Experimentally, ReB2 (P63/mmc) has a = 2.9, c = 7.478 Å (hexagonal, powder). When hexagonal rhenium diboride is calculated with DFT-r2SCAN, the lattice constant a is 2.9027 Å and the lattice constant c is 7.460 Å.

We ran rev-vdW-DF2 on the reaction AlCpCl* → Al(Cp)* + Cl* on Al-terminated Al3Ta(110) (remark: this method missed its lab check; the top lies below the separated reactants or products) and found that its activation barrier from the adsorbed reactant is 0.32 eV.

When an F atom (in CHF; bonded to C) of reacted CF (turned into CHF (with H from the slab, on Ru)) on Ru(0001) with one fcc-bound H atom per top-layer Ru atom (adsorbed at a surface density of 0.99 × 10¹⁴ per cm²) is calculated with r2SCAN+rVV10 (remark: other products may be lower), the bond length F-C is 1.40 Å and the height above the adsorbate-free surface's top heavy atom is 2.4 Å.

When the gas-phase dissociation Ta(NtBu)F3 → TaF3 + NtBu is calculated with r2SCAN-D4//ωB97X-D3(BJ) (remark: not checked against measurements), the bond dissociation energy at 0 K is 5.93 eV.

When an isolated slab with 8 metal-atom layers built from bulk P21/c HfO₂ in the (011) orientation (each surface carrying 3 added NH₃ per 37 Å²) is calculated with r2SCAN+rVV10 (remark: not checked against measurements), the surface stress along the cell's 5.09 Å edge (positive if tensile) is -1.00 N/m, the surface stress perpendicular to the cell's 5.09 Å edge (positive if tensile) is 0.87 N/m and the magnitude of the shear surface stress along the cell's 5.09 Å edge is 0.41 N/m.

We ran scalar-relativistic r2SCAN on the Fe–Xe pair (neutral atoms, isolated) (lowest electronic state found, positive when Xe carries the partial positive charge) and found that its dipole moment (2.2 Å apart) is 3.75 D, its dipole moment (2.4 Å apart) is 3.52 D, its dipole moment (2.6 Å apart) is 3.17 D, its dipole moment (2.8 Å apart) is 2.73 D, its dipole moment (3 Å apart) is 2.25 D and its dipole moment (3.25 Å apart) is 1.67 D.

When the reaction Si-H* + MoOCl4 → Si-(MoOCl4·H)* on Si(100)-(2×1), with one H on each dimer atom (1.18 nm² cell) is calculated with r2SCAN+rVV10 (remark: not checked against measurements), the reaction energy (from the separated reactants to the adsorbed products) is -0.46 eV.

We ran r2SCAN ΔSCF on r2SCAN+rVV10 geometries on a C atom (in C5H4; bonded to H and 2 C, and to Mo of the surface; one of 2 alike) of the adsorbed product of the step C5H5* → C5H4* + H* (earlier: Cp is adsorbed alone) on bare Mo(110) surface (adsorbed at a surface density of 0.89 × 10¹⁴ per cm²) (remark: its lab check passed, but had no case like this; the product may have lower forms) and found that its core-level C 1s binding energy (from the Fermi level, calibrated to one measured line) is 284.64 eV.

When the gas-phase reaction Y(OEt)3 → Y(OH)(OEt)2 + C2H4 is calculated with transition-state theory on ωB97M(2)//PBE0-D3(BJ) (remark: not checked against measurements), the log10 of the high-pressure rate constant in s⁻¹ (200 °C) is -17.7, the log10 of the high-pressure rate constant in s⁻¹ (300 °C) is -12.3 and the log10 of the high-pressure rate constant in s⁻¹ (400 °C) is -8.4.

When the reaction HfCp(NMe2)3 → C11H22HfN3* + H* (by C-H scission; HfCp(NMe2)3 = (cyclopentadienyl)tris(dimethylamido)hafnium) at a full inhibitor layer of methanesulfonic acid (bound by MeSO3H → CH3SO3* + ½ H2; 6.1 per nm²) on bare W(110) (1.48 nm² cell) is calculated with optB88-vdW//r2SCAN+rVV10 (remark: not checked against measurements; an inhibitor lifts off the surface, over an unknown barrier; an unconfirmed saddle; includes a rearrangement of the surface; the inhibitors move aside, over an unknown barrier), the transition-state energy (relative to the separated reactants) is 0.32 eV, the activation barrier (from the adsorbed state) is 1.33 eV and the shift of the transition-state energy by the inhibitor (inhibited less uninhibited surface, each at its best site) is 2.84 eV.

We ran DFT-PBEsol on a 6-atom Co nanocluster on a single-layer 1T-PtSe₂ nanosheet (most stable configuration found, no reaction with the surface) (remark: the same calculation in r2SCAN+rVV10 missed its lab check; a larger cell may hold a lower, longer shape; rests on an intact structure that is metastable against reacting with the surface; the program warned about an electronic state; a cluster changed between flat and heaped in this method; the flat form isn't level) and found that its binding energy per atom against isolated adatoms (positive if bound) is 0.82 eV, its energy to detach one atom as an isolated adatom is 1.28 eV, its energy per atom relative to the bulk metal is 1.93 eV, its binding energy per atom against free atoms (positive if bound) is 3.88 eV and its energy to split into adsorbed clusters of 4 and 2 atoms is 1.99 eV.

When a Zn atom (neighbours O at 1.89, 1.90, 1.98 and 2.25 Å; nearest metal Ga at 2.70 Å; 4.62 Å from the defect) at an O vacancy (charge +1; the missing O was bonded to 1 In, 1 Ga and 1 Zn; nearest metals Ga at 1.5 Å, Zn at 2.0 Å, In at 2.4 Å, Zn at 3.0 Å and In at 3.6 Å) in low-density amorphous InGaZnO₄ (5.24 g/cm³) is calculated with LAK on r2SCAN geometries (remark: not checked against measurements; a learned potential made the glass; the isotropic part lacks core polarization; this form is never the stable one in HSE06), the isotropic ⁶⁷Zn hyperfine coupling is 22.3 MHz, the principal ⁶⁷Zn hyperfine value (smallest in size) is 21.0 MHz, the principal ⁶⁷Zn hyperfine value (middle in size) is 21.6 MHz and the principal ⁶⁷Zn hyperfine value (largest in size) is 24.2 MHz.

We ran LAK ΔSCF on r2SCAN geometries on an O atom (of a hydroxyl; neighbours In at 2.14 Å (which has 6 O), In at 2.18 Å (6 O), In at 2.22 Å (6 O); H at 1.020 Å; 1.02 Å from the defect) at interstitial H (charge -1; as a hydroxyl; nearest metals Zn at 2.4 Å, Zn at 2.6 Å, Ga at 2.7 Å, In at 2.8 Å and In at 2.8 Å) in amorphous InGaZnO_x (In/Ga/Zn molar ratio 4/2/3) (remark: a learned potential made the glass; metals trap two of the electrons, and in HSE06 such forms are almost never as stable as charge +1; without the cell's charged background, about 0.2 eV higher per unit of positive charge) and found that its core-level O 1s binding-energy shift (relative to its element's mean in the defect-free film) is 1.02 eV.

We ran HSE06 (relaxed in HSE06) on F on O's site in amorphous Ga-Zn oxide (Ga:Zn = 1:2) (at an O site originally bonded to Zn at 1.95 Å, Zn at 1.97 Å, Zn at 2.00 Å, Zn at 2.02 Å) (remark: a learned potential made the glass; not checked against measurements; one site in one model) and found that its reaction energy of filling the O vacancy (negative if favourable) (from ½F2, charge 0 when empty and +1 when filled, Fermi level at the conduction band minimum) is -4.39 eV and its reaction energy of filling the O vacancy (negative if favourable) (from ½F2, charge +2 when empty and +1 when filled, Fermi level at the conduction band minimum) is -4.91 eV.

We ran rev-vdW-DF2 on the band of the symmetric Si-H stretch of SiH3 bonded to Ge (2 modes per cell) at the reacting site after the step Si2H6(g) → SiH3* + SiH3* (at the two atoms of one dimer (bare Ge and bare Ge)) on otherwise H-passivated Ge(001)-(2×1) surface (in-plane cell area of 2.6 nm²) (remark: not checked against measurements; the product may have lower forms) and found that its infrared intensity (per cell, field normal to the surface) is 35 km/mol.

We ran BEEF-vdW on rescaled rev-vdW-DF2 geometries on the Ga_Ni defect 1.7 Å beneath the Ni/Si-terminated (111) surface of NiSi (axis convention b < a < c) (remark: the same calculation in rev-vdW-DF2 missed its lab check on pure metals; metastable, as the impurity lies lower away from the site) and found that its substitution energy (Ga taken from gaseous GaH3 minus 3/2 H2, Ni returned to ferromagnetic solid Ni) is 0.47 eV and its segregation energy (from the like site 4.0 Å deep, negative if this site is favored) is -0.47 eV.